MS2 run on SrCaNH (Imma) finished: alloy formation enthalpy from the Fd-3m parent compounds Sr2NH and Ca2NH = 22.54 meV atom⁻¹